Calculated properties

tetragonal Fe3CoPtNi (P4mm) by r2SCAN meta-GGA -> near-Fermi-level density of states (DOS, window half-width ≈ 0.2 eV) 0.604 states/eV per atom, degree of spin polarisation around EF -54.40 %, largest local spin magnetic moment μ_spin 3.085 μB
tetragonal AgGa2PSe2 (I-4m2) by TASK -> hole effective mass (harmonic mean over directions) 0.365 m_e
CN6O (Pnma), at 2 GPa by r2SCANh -> threshold energy for strong absorption (10 per micrometer) 4.635 eV, reflectivity at 589 nm 10.88 %, index of refraction at 589 nm 1.984, extinction coefficient k at 589 nm 0.000, index of refraction at 193 nm 1.577, extinction coefficient k at 193 nm 0.304
triclinic LaCoInGaBi (P1) by BEEF-vdW -> calculated energy gap 0.00 eV
AgCd2InSe4 (I-42m) by DFT (PBEsol) -> modulus of rigidity (Hill average) 14.82 GPa, E_VRH 40.66 GPa, C11 64.42 GPa, C12 47.52 GPa, C13 47.13 GPa, C33 63.77 GPa
rhombohedral Sr2OsBiO6 (R-3), using the Ba2OsBiO6 cell parameters by r2SCAN meta-GGA -> total magnetic moment per atom 0.30 μB/atom
tetragonal Sc5In4Ge (P4/mmm) by r2SCAN meta-GGA -> E_f -0.56 eV per atom
double perovskite Sr2CrNbO6, ferromagnetic by HSE06 hybrid DFT (remark: doubtful: it includes the strain energy of another functional's geometry) -> E_f -2.96 eV per atom
rhombohedral BiGaAs2 (R3m) by HSE06 hybrid DFT (remark: doubtful: it includes the strain energy of another functional's geometry) -> E_f 0.02 eV per atom
monoclinic Ba3TaS6 (C2/m) by DFT (PBEsol) -> E_f -1.51 eV per atom
triclinic Pt3ZnPbSb (P1) by DFT (PBEsol) -> V/N 19.3 A^3/atom
cubic PuCo2 (Fd-3m) by DFT-LDA (remark: doubtful) -> near-Fermi-level density of states (DOS, window half-width ≈ 0.2 eV) 2.466 states/eV per atom, degree of spin polarisation around EF 68.55 %, largest local spin magnetic moment μ_spin 4.304 μB
δ′-dititanium nitride, (110) biaxial strain, ε = +2.25% by r2SCAN meta-GGA -> near-Fermi-level density of states (DOS, window half-width ≈ 0.2 eV) 0.421 states/eV per atom, strain energy per atom 11.29 meV per atom, mean biaxial stress (tension positive) 6.471 GPa
monoclinic RuO4 (ruthenium tetroxide) (C2/c), (100) biaxial strain, ε = -3% by r2SCAN+D3(BJ) -> V/N 13.9 A^3/atom
orthorhombic Sc2ZrNiCu2Ga3 (Ima2) by r2SCAN meta-GGA -> near-Fermi-level density of states (DOS, window half-width ≈ 0.4 eV) 0.452 states/eV per atom, E − E(Amm2 ordering) -2.217 meV per atom
orthorhombic Zr4NiPd3P4 (Fmm2) by PBEsol+DMFT -> long-time d-shell moment in the paramagnet (maximum over sites) 0.055 μB, largest instantaneous d-shell magnetic moment 1.026 μB, quasiparticle mass renormalization 1.057
cubic CrAg3 (Pm-3m) by HSE06 hybrid DFT -> total magnetic moment per atom 1.18 μB/atom
triclinic B5P2AsSb2 (P1), P1 atomic arrangement with 67% mixed pairs by MACE-MPA-0 (machine-learned potential) -> E − E(C2 ordering) 4.475 meV per atom
trigonal MgHgCdS3 (P3m1) by PET-MAD-S 1.6+D3(BJ) (machine-learned potential) -> V/N 24.3 A^3/atom
MnRe2O8 (P-3m1) by r2SCAN+rVV10 (remark: not the ground state) -> total magnetic moment per atom 0.45 μB/atom
PtNiSi2 (Pm) by r2SCAN meta-GGA -> minimum first-shell distance around Ni 2.257 Å, distance from Ni to its farthest first-shell neighbor 2.826 Å
Hf6HgBi2 (P-62m) by SevenNet-l3i5 (machine-learned potential) (remark: doubtful: it relaxed to a cell whose proportions differ from the given one's by over 8%) -> lowest zone-centre optic mode frequency (negative when imaginary) 48.04 cm^-1
PSF3 (Pmn21) by HLE17 -> electron effective mass 0.95 m_e
rhombohedral Pt4Ni3 (R3), nonmagnetic calculation by HSE12s -> V/N 13.6 A^3/atom
tetragonal Hf6Ga2C (P4/mmm), using the Ti6Ga2C cell parameters by r2SCAN meta-GGA -> near-Fermi-level density of states (DOS, window half-width ≈ 0.2 eV) 0.569 states/eV per atom, modulus of rigidity (Hill average) 120.0 GPa, E_VRH 312.4 GPa, C11 467.6 GPa, C12 168.4 GPa, C13 192.9 GPa
triclinic IAtCl2 (P-1), under 0.5 GPa pressure by PET-MAD-S 1.6+D3(BJ) (machine-learned potential) -> V/N 33.3 A^3/atom
orthorhombic SrIrCo (Imma) by r2SCAN meta-GGA -> near-Fermi-level density of states (DOS, window half-width ≈ 0.2 eV) 0.625 states/eV per atom, degree of spin polarisation around EF -17.25 %, modulus of rigidity (Hill average) 35.63 GPa, E_VRH 95.72 GPa, largest local spin magnetic moment μ_spin 1.878 μB, Poisson's ratio (Voigt–Reuss–Hill average) 0.343
tetragonal Na3GaI4 (I4/mmm), uniaxially strained by +3% along [110] by DFT (PBEsol) -> V/N 33.3 A^3/atom
rhombohedral Nb3Mo3PbGe (R3), uniaxially strained by +2% along [0001] by r2SCAN meta-GGA -> V/N 17.1 A^3/atom
Cu10AlPt (P-62m) by r2SCAN meta-GGA -> reflectivity at 589 nm 69.39 %, extinction coefficient k at 589 nm 3.894, index of refraction at 193 nm 1.198, extinction coefficient k at 193 nm 1.693
NiSn4 (P3121) by DFT (PBEsol) -> near-Fermi-level density of states (DOS, window half-width ≈ 0.4 eV) 0.445 states/eV per atom, modulus of rigidity (Hill average) 25.94 GPa, E_VRH 69.46 GPa, C11 103.2 GPa, C12 58.05 GPa, C13 51.18 GPa
cubic MnFeRhGe (F-43m), (111) biaxial strain, ε = -0.8% by r2SCAN meta-GGA -> mean biaxial stress (tension positive) -3.205 GPa